Calculated properties

a-In–Ga–Zn–O with cation ratio In:Ga:Zn = 1:4:1, O atom (of a hydroxyl; neighbours Ga at 1.94 Å (which has 5 O), Ga at 1.95 Å (5 O); H at 0.969 Å; 0.97 Å from the defect) at interstitial H (charge +1; as a hydroxyl; nearest metals Ga at 2.5 Å, Ga at 2.6 Å, Ga at 2.6 Å, Ga at 3.1 Å and Ga at 3.2 Å); r2SCAN with a full core hole (remark: such values missed their lab check; a learned potential made the glass); shift of the onset of the O K-edge absorption (relative to the same atom without the defect): 1.16 eV; shift of the centroid of the O K-edge absorption (relative to the same atom without the defect): 0.61 eV
amorphous Ga₂O₃, O atom (neighbours Ga at 1.85 Å (which has 4 O), Ga at 1.87 Å (4 O), Ga at 1.95 Å (5 O); 3.12 Å from the defect) at an O vacancy (charge 0; the missing O was bonded to 3 Ga; nearest metals Ga at 1.6 Å, Ga at 1.7 Å, Ga at 1.8 Å, Ga at 3.2 Å and Ga at 3.4 Å); r2SCAN with a full core hole (remark: such values missed their lab check; a learned potential made the glass); shift of the onset of the O K-edge absorption (relative to the same atom without the defect): -0.03 eV; shift of the centroid of the O K-edge absorption (relative to the same atom without the defect): -0.06 eV
a-In–Ga–Zn–O with cation ratio In:Ga:Zn = 2:2:1, O atom (of a hydroxyl; neighbours Ga at 1.86 Å (which has 4 O), In at 2.09 Å (6 O); H at 1.034 Å; 1.03 Å from the defect) at interstitial H (charge +1; as a hydroxyl; nearest metals Ga at 2.5 Å, Ga at 2.5 Å, In at 2.6 Å, Ga at 2.7 Å and In at 3.1 Å); LAK with a full core hole on r2SCAN geometries (remark: such values missed their lab check; a learned potential made the glass); shift of the onset of the O K-edge absorption (relative to the same atom without the defect): 1.54 eV; shift of the centroid of the O K-edge absorption (relative to the same atom without the defect): 1.15 eV
amorphous In-Ga-Zn oxide (In:Ga:Zn = 5:1:3), O atom (of a hydroxyl; neighbours Zn at 2.20 Å (which has 5 O), In at 2.25 Å (6 O), In at 2.32 Å (5 O), In at 2.46 Å (6 O); H at 0.975 Å; 0.98 Å from the defect) at interstitial H (charge +1; as a hydroxyl; nearest metals Zn at 2.6 Å, In at 2.6 Å, In at 2.7 Å, In at 2.7 Å and In at 2.8 Å); r2SCAN with half a core hole (remark: such values missed their lab check; a learned potential made the glass); shift of the onset of the O K-edge absorption (relative to the same atom without the defect): 2.30 eV; shift of the centroid of the O K-edge absorption (relative to the same atom without the defect): 1.47 eV
amorphous In-Ga-Zn oxide (In:Ga:Zn = 2:1:1), O atom (neighbours Ga at 1.94 Å (which has 5 O), Zn at 2.04 Å (4 O), Zn at 2.13 Å (4 O), In at 2.16 Å (4 O); 2.65 Å from the defect) at an O vacancy (charge 0; the missing O was bonded to 3 In and 1 Zn; nearest metals In at 1.8 Å, In at 2.0 Å, Zn at 2.1 Å, In at 2.6 Å and Ga at 3.3 Å); r2SCAN with half a core hole (remark: such values missed their lab check; a learned potential made the glass); shift of the onset of the O K-edge absorption (relative to the same atom without the defect): -0.60 eV; shift of the centroid of the O K-edge absorption (relative to the same atom without the defect): -0.34 eV
amorphous In2O3, O atom (of those within 4 Å) whose 1s level changes most at an O vacancy (charge +2); r2SCAN with a full core hole (remark: such values missed their lab check; a learned potential made the glass; some sites aren't minima in HSE06; some sites include a lasting rearrangement of the glass); shift of the onset of the O K-edge absorption (relative to the same atom without the defect, mean over 29 sites): -0.19 eV; shift of the onset of the O K-edge absorption (relative to the same atom without the defect, lowest of 29 sites): -0.75 eV; shift of the onset of the O K-edge absorption (relative to the same atom without the defect, highest of 29 sites): 0.24 eV; scatter (1σ) of the shift of the onset of the O K-edge absorption (over 29 sites): 0.27 eV; shift of the onset of the O K-edge absorption (relative to the same atom without the defect, mean over the 17 sites where it's bonded to 3 In): -0.18 eV; shift of the onset of the O K-edge absorption (relative to the same atom without the defect, mean over the 11 sites where it's bonded to 4 In): -0.22 eV
amorphous In-Ga-Zn oxide (In:Ga:Zn = 3:2:1), O atom (neighbours Ga at 1.87 Å (which has 4 O), Ga at 1.93 Å (4 O), In at 2.13 Å (6 O); 1.46 Å from the defect) at an O vacancy (charge +2; the missing O was bonded to 1 In and 2 Ga; nearest metals Ga at 1.7 Å, In at 2.4 Å, Ga at 2.9 Å, Ga at 3.0 Å and In at 3.4 Å); r2SCAN with a full core hole (remark: such values missed their lab check; a learned potential made the glass; includes a lasting rearrangement of the glass); shift of the onset of the O K-edge absorption (relative to the same atom without the defect): -0.05 eV; shift of the centroid of the O K-edge absorption (relative to the same atom without the defect): -0.33 eV
amorphous Ga-Zn-O with Ga:Zn = 5:1, O atom (of a hydroxyl; neighbours Ga at 1.89 Å (which has 4 O), Ga at 1.90 Å (4 O); H at 0.991 Å; 0.99 Å from the defect) at interstitial H (charge +1; as a hydroxyl; nearest metals Ga at 2.4 Å, Ga at 2.5 Å, Ga at 2.7 Å, Ga at 3.1 Å and Ga at 3.4 Å); r2SCAN with a full core hole (remark: such values missed their lab check; a learned potential made the glass; includes a lasting rearrangement of the glass); shift of the onset of the O K-edge absorption (relative to the same atom without the defect): 1.66 eV; shift of the centroid of the O K-edge absorption (relative to the same atom without the defect): 0.86 eV
amorphous In-Zn-O with In:Zn = 5:1, O atom (neighbours In at 2.17 Å (which has 6 O), In at 2.19 Å (5 O), In at 2.25 Å (5 O), In at 2.41 Å (6 O); 1.79 Å from the defect) at an O vacancy (charge +2; the missing O was bonded to 4 In; nearest metals In at 2.1 Å, In at 2.2 Å, In at 2.3 Å, In at 2.3 Å and In at 3.4 Å); r2SCAN with a full core hole (remark: such values missed their lab check; a learned potential made the glass; includes a lasting rearrangement of the glass); shift of the onset of the O K-edge absorption (relative to the same atom without the defect): 0.21 eV; shift of the centroid of the O K-edge absorption (relative to the same atom without the defect): -0.52 eV
a-In–Ga–Zn–O with cation ratio In:Ga:Zn = 4:1:1, O atom (neighbours Zn at 1.91 Å (which has 4 O), In at 2.07 Å (5 O), In at 2.15 Å (4 O); 3.46 Å from the defect) at an O vacancy (charge 0; the missing O was bonded to 3 In and 1 Zn; nearest metals In at 1.9 Å, In at 2.2 Å, Zn at 2.5 Å, In at 2.6 Å and Ga at 3.2 Å); LAK with a full core hole on r2SCAN geometries (remark: such values missed their lab check; a learned potential made the glass); shift of the onset of the O K-edge absorption (relative to the same atom without the defect): -0.80 eV; shift of the centroid of the O K-edge absorption (relative to the same atom without the defect): 0.29 eV
amorphous In-Zn-O with In:Zn = 2:1, O atom (neighbours In at 2.17 Å (which has 5 O), In at 2.18 Å (4 O), In at 2.26 Å (6 O), In at 2.30 Å (6 O); 3.77 Å from the defect) at an O vacancy (charge 0; the missing O was bonded to 2 In and 1 Zn; nearest metals In at 1.5 Å, In at 1.9 Å, Zn at 2.1 Å, Zn at 3.6 Å and In at 3.6 Å); r2SCAN with half a core hole (remark: such values missed their lab check; a learned potential made the glass; includes a lasting rearrangement of the glass); shift of the onset of the O K-edge absorption (relative to the same atom without the defect): -0.08 eV; shift of the centroid of the O K-edge absorption (relative to the same atom without the defect): -0.09 eV
a-In–Ga–Zn–O with cation ratio In:Ga:Zn = 2:3:1, O atom (neighbours Ga at 1.89 Å (which has 5 O), In at 2.12 Å (5 O), In at 2.34 Å (6 O), In at 2.42 Å (4 O); 2.52 Å from the defect) at an O vacancy (charge 0; the missing O was bonded to 2 In, 1 Ga and 1 Zn; nearest metals In at 1.9 Å, Ga at 2.2 Å, Zn at 2.4 Å, In at 2.8 Å and Ga at 3.5 Å); LAK with a full core hole on r2SCAN geometries (remark: such values missed their lab check; a learned potential made the glass); shift of the onset of the O K-edge absorption (relative to the same atom without the defect): -0.15 eV; shift of the centroid of the O K-edge absorption (relative to the same atom without the defect): -0.44 eV
amorphous In-Zn-O with In:Zn = 1:2, O atom (neighbours Zn at 1.93 Å (which has 4 O), Zn at 1.97 Å (4 O), Zn at 1.97 Å (4 O), In at 2.20 Å (5 O); 2.74 Å from the defect) at an O vacancy (charge 0; the missing O was bonded to 2 In and 2 Zn; nearest metals Zn at 1.7 Å, In at 2.1 Å, In at 2.1 Å, Zn at 2.7 Å and Zn at 3.3 Å); LAK with a full core hole on r2SCAN geometries (remark: such values missed their lab check; a learned potential made the glass; it may ionize in a larger cell); shift of the onset of the O K-edge absorption (relative to the same atom without the defect): -0.44 eV; shift of the centroid of the O K-edge absorption (relative to the same atom without the defect): -0.17 eV
amorphous In-Zn-O with In:Zn = 1:5, O atom (of a hydroxyl; neighbours Zn at 1.94 Å (which has 4 O), Zn at 2.03 Å (4 O), Zn at 2.26 Å (4 O); H at 0.983 Å; 0.98 Å from the defect) at interstitial H (charge +1; as a hydroxyl; nearest metals Zn at 2.2 Å, Zn at 2.4 Å, Zn at 2.4 Å, Zn at 2.7 Å and In at 2.7 Å); LAK with a full core hole on r2SCAN geometries (remark: such values missed their lab check; a learned potential made the glass; includes a lasting rearrangement of the glass); shift of the onset of the O K-edge absorption (relative to the same atom without the defect): 1.58 eV; shift of the centroid of the O K-edge absorption (relative to the same atom without the defect): 0.90 eV
amorphous Ga-Zn-O with Ga:Zn = 2:1, O atom (neighbours Ga at 1.87 Å (which has 4 O), Ga at 1.87 Å (4 O), Zn at 1.92 Å (4 O); 3.9 Å from the defect) at an O vacancy (charge 0; the missing O was bonded to 3 Ga; nearest metals Ga at 1.4 Å, Ga at 2.2 Å, Ga at 2.8 Å, Zn at 3.3 Å and Ga at 3.3 Å); r2SCAN with half a core hole (remark: such values missed their lab check; a learned potential made the glass); shift of the onset of the O K-edge absorption (relative to the same atom without the defect): 0.44 eV; shift of the centroid of the O K-edge absorption (relative to the same atom without the defect): 0.05 eV
a-In–Ga–Zn–O with cation ratio In:Ga:Zn = 3:1:2, O atom (neighbours In at 2.08 Å (which has 5 O), In at 2.11 Å (4 O), In at 2.15 Å (5 O); 2.4 Å from the defect) at an O vacancy (charge 0; the missing O was bonded to 4 In; nearest metals In at 1.7 Å, In at 2.1 Å, In at 2.2 Å, In at 2.4 Å and Ga at 3.4 Å); r2SCAN with half a core hole (remark: such values missed their lab check; a learned potential made the glass; includes a lasting rearrangement of the glass); shift of the onset of the O K-edge absorption (relative to the same atom without the defect): -1.55 eV; shift of the centroid of the O K-edge absorption (relative to the same atom without the defect): -0.28 eV
reduced-density amorphous InGaZnO₄ (ρ = 5.53 g cm⁻³), O atom (neighbours Ga at 1.85 Å (which has 4 O), Zn at 2.06 Å (5 O), In at 2.18 Å (5 O); 1.74 Å from the defect) at an O vacancy (charge +2; the missing O was bonded to 2 In and 2 Zn; nearest metals In at 2.0 Å, Zn at 2.5 Å, In at 2.6 Å, Zn at 3.1 Å and Zn at 3.3 Å); LAK with a full core hole on r2SCAN geometries (remark: such values missed their lab check; a learned potential made the glass; includes a lasting rearrangement of the glass); shift of the onset of the O K-edge absorption (relative to the same atom without the defect): -0.54 eV; shift of the centroid of the O K-edge absorption (relative to the same atom without the defect): -0.27 eV
amorphous In-Zn-O with In:Zn = 1:3, O atom (of a hydroxyl; neighbours Zn at 2.02 Å (which has 4 O), Zn at 2.06 Å (4 O), In at 2.20 Å (5 O); H at 0.990 Å; 0.99 Å from the defect) at interstitial H (charge +1; as a hydroxyl; nearest metals Zn at 2.4 Å, Zn at 2.4 Å, Zn at 2.6 Å, Zn at 2.6 Å and In at 2.6 Å); r2SCAN with a full core hole (remark: such values missed their lab check; a learned potential made the glass); shift of the onset of the O K-edge absorption (relative to the same atom without the defect): 1.81 eV; shift of the centroid of the O K-edge absorption (relative to the same atom without the defect): 0.97 eV
amorphous Ga-Zn-O with Ga:Zn = 1:1, O atom (neighbours Ga at 1.87 Å (which has 4 O), Ga at 1.89 Å (4 O), Ga at 1.91 Å (3 O); 2.98 Å from the defect) at an O vacancy (charge 0; the missing O was bonded to 1 Ga and 2 Zn; nearest metals Ga at 1.4 Å, Zn at 1.5 Å, Zn at 1.8 Å, Ga at 3.3 Å and Ga at 3.4 Å); LAK with a full core hole on r2SCAN geometries (remark: such values missed their lab check; a learned potential made the glass); shift of the onset of the O K-edge absorption (relative to the same atom without the defect): -0.64 eV; shift of the centroid of the O K-edge absorption (relative to the same atom without the defect): 0.03 eV
amorphous Ga-Zn-O with Ga:Zn = 1:2, O atom (neighbours Zn at 1.97 Å (which has 4 O), Zn at 1.97 Å (4 O), Zn at 1.98 Å (4 O), Zn at 2.25 Å (4 O); 2.31 Å from the defect) at an O vacancy (charge 0; the missing O was bonded to 4 Zn; nearest metals Zn at 1.7 Å, Zn at 1.8 Å, Zn at 2.0 Å, Zn at 3.1 Å and Zn at 3.3 Å); LAK with a full core hole on r2SCAN geometries (remark: such values missed their lab check; a learned potential made the glass); shift of the onset of the O K-edge absorption (relative to the same atom without the defect): -0.12 eV; shift of the centroid of the O K-edge absorption (relative to the same atom without the defect): -0.13 eV
amorphous In-Ga-Zn oxide (In:Ga:Zn = 1:3:6), O atom (of a hydroxyl; neighbours Ga at 1.86 Å (which has 4 O), Zn at 1.97 Å (4 O); H at 1.018 Å; 1.02 Å from the defect) at interstitial H (charge +1; as a hydroxyl; nearest metals Ga at 2.2 Å, Zn at 2.3 Å, Zn at 2.3 Å, Zn at 2.7 Å and Zn at 2.8 Å); r2SCAN with a full core hole (remark: such values missed their lab check; a learned potential made the glass; includes a lasting rearrangement of the glass); shift of the onset of the O K-edge absorption (relative to the same atom without the defect): 1.45 eV; shift of the centroid of the O K-edge absorption (relative to the same atom without the defect): 1.10 eV
a-In–Ga–Zn–O with cation ratio In:Ga:Zn = 3:1:1, O atom (of a hydroxyl; neighbours In at 2.23 Å (which has 6 O), In at 2.24 Å (6 O), Zn at 2.34 Å (6 O); H at 0.974 Å; 0.97 Å from the defect) at interstitial H (charge +1; as a hydroxyl; nearest metals In at 2.4 Å, Zn at 2.5 Å, Zn at 2.6 Å, In at 2.6 Å and In at 2.6 Å); r2SCAN with half a core hole (remark: such values missed their lab check; a learned potential made the glass); shift of the onset of the O K-edge absorption (relative to the same atom without the defect): 1.99 eV; shift of the centroid of the O K-edge absorption (relative to the same atom without the defect): 1.31 eV
amorphous In-Ga oxide (In:Ga = 1:2), O atom (neighbours Ga at 1.82 Å (which has 4 O), In at 2.21 Å (7 O), In at 2.22 Å (5 O); 2.97 Å from the defect) at an O vacancy (charge 0; the missing O was bonded to 1 In and 2 Ga; nearest metals In at 1.7 Å, Ga at 1.8 Å, Ga at 2.8 Å, Ga at 3.1 Å and In at 3.3 Å); LAK with a full core hole on r2SCAN geometries (remark: such values missed their lab check; a learned potential made the glass; includes a lasting rearrangement of the glass); shift of the onset of the O K-edge absorption (relative to the same atom without the defect): -0.54 eV; shift of the centroid of the O K-edge absorption (relative to the same atom without the defect): 0.01 eV
amorphous In-Ga-O with In:Ga = 3:1, O atom (neighbours Ga at 1.96 Å (which has 4 O), Ga at 1.97 Å (4 O), In at 2.17 Å (4 O); 2.24 Å from the defect) at an O vacancy (charge +2; the missing O was bonded to 3 In and 1 Ga; nearest metals Ga at 2.0 Å, In at 2.3 Å, In at 2.7 Å, In at 2.8 Å and In at 3.1 Å); LAK with a full core hole on r2SCAN geometries (remark: such values missed their lab check; a learned potential made the glass); shift of the onset of the O K-edge absorption (relative to the same atom without the defect): 0.34 eV; shift of the centroid of the O K-edge absorption (relative to the same atom without the defect): 0.09 eV
amorphous In-Ga-O with In:Ga = 1:5, O atom (neighbours Ga at 1.96 Å (which has 4 O), Ga at 1.97 Å (4 O), In at 2.18 Å (5 O), In at 2.38 Å (6 O); 2.25 Å from the defect) at an O vacancy (charge +2; the missing O was bonded to 1 In and 2 Ga; nearest metals Ga at 2.1 Å, In at 2.3 Å, Ga at 3.1 Å, Ga at 3.5 Å and In at 3.6 Å); r2SCAN with half a core hole (remark: such values missed their lab check; a learned potential made the glass); shift of the onset of the O K-edge absorption (relative to the same atom without the defect): 0.33 eV; shift of the centroid of the O K-edge absorption (relative to the same atom without the defect): -0.06 eV
amorphous In-Ga oxide (In:Ga = 1:1), O atom (neighbours Ga at 1.85 Å (which has 4 O), In at 2.10 Å (5 O), In at 2.18 Å (6 O); 3.98 Å from the defect) at an O vacancy (charge +2; the missing O was bonded to 3 Ga; nearest metals Ga at 2.0 Å, Ga at 2.2 Å, Ga at 2.3 Å, Ga at 3.2 Å and In at 3.5 Å); r2SCAN with half a core hole (remark: such values missed their lab check; a learned potential made the glass); shift of the onset of the O K-edge absorption (relative to the same atom without the defect): 0.30 eV; shift of the centroid of the O K-edge absorption (relative to the same atom without the defect): -0.05 eV
amorphous Ga-Zn-O with Ga:Zn = 1:5, O atom (neighbours Ga at 1.89 Å (which has 4 O), Zn at 1.92 Å (3 O), Zn at 2.06 Å (4 O), Zn at 2.29 Å (4 O); 2.72 Å from the defect) at an O vacancy (charge +2; the missing O was bonded to 1 Ga and 3 Zn; nearest metals Zn at 2.0 Å, Zn at 2.4 Å, Zn at 2.6 Å, Ga at 2.6 Å and Zn at 3.0 Å); r2SCAN with a full core hole (remark: such values missed their lab check; a learned potential made the glass); shift of the onset of the O K-edge absorption (relative to the same atom without the defect): -0.31 eV; shift of the centroid of the O K-edge absorption (relative to the same atom without the defect): -0.16 eV
amorphous In-Ga-O with In:Ga = 2:1, O atom (neighbours Ga at 1.88 Å (which has 5 O), In at 2.03 Å (4 O), In at 2.28 Å (6 O), In at 2.31 Å (6 O); 3.87 Å from the defect) at an O vacancy (charge +2; the missing O was bonded to 2 In and 1 Ga; nearest metals Ga at 2.0 Å, In at 2.0 Å, In at 2.5 Å, In at 3.4 Å and In at 3.4 Å); r2SCAN with a full core hole (remark: such values missed their lab check; a learned potential made the glass); shift of the onset of the O K-edge absorption (relative to the same atom without the defect): -0.41 eV; shift of the centroid of the O K-edge absorption (relative to the same atom without the defect): -0.13 eV
a-In–Ga–Zn–O with cation ratio In:Ga:Zn = 1:3:2, O atom (of a hydroxyl; neighbours Ga at 1.88 Å (which has 5 O), Zn at 1.96 Å (4 O); H at 1.002 Å; 1.0 Å from the defect) at interstitial H (charge +1; as a hydroxyl; nearest metals Zn at 2.3 Å, Ga at 2.3 Å, Zn at 2.8 Å, Ga at 2.9 Å and Ga at 3.0 Å); LAK with a full core hole on r2SCAN geometries (remark: such values missed their lab check; a learned potential made the glass; includes a lasting rearrangement of the glass); shift of the onset of the O K-edge absorption (relative to the same atom without the defect): 1.23 eV; shift of the centroid of the O K-edge absorption (relative to the same atom without the defect): 0.79 eV
amorphous In-Ga-Zn oxide (In:Ga:Zn = 10:1:1), O atom (neighbours In at 2.07 Å (which has 4 O), In at 2.14 Å (5 O), In at 2.17 Å (5 O); 2.42 Å from the defect) at an O vacancy (charge 0; the missing O was bonded to 4 In; nearest metals In at 1.8 Å, In at 2.0 Å, In at 2.4 Å, In at 2.7 Å and In at 3.9 Å); r2SCAN with half a core hole (remark: such values missed their lab check; a learned potential made the glass); shift of the onset of the O K-edge absorption (relative to the same atom without the defect): -0.49 eV; shift of the centroid of the O K-edge absorption (relative to the same atom without the defect): -0.34 eV
amorphous In-Ga-Zn oxide (In:Ga:Zn = 1:1:4), O atom (neighbours Zn at 1.99 Å (which has 4 O), Zn at 2.07 Å (3 O), In at 2.11 Å (5 O), In at 2.22 Å (6 O); 3.22 Å from the defect) at an O vacancy (charge 0; the missing O was bonded to 4 Zn; nearest metals Zn at 1.6 Å, Zn at 1.7 Å, Zn at 1.8 Å, Zn at 1.8 Å and Ga at 3.5 Å); LAK with a full core hole on r2SCAN geometries (remark: such values missed their lab check; a learned potential made the glass); shift of the onset of the O K-edge absorption (relative to the same atom without the defect): -0.12 eV; shift of the centroid of the O K-edge absorption (relative to the same atom without the defect): 0.15 eV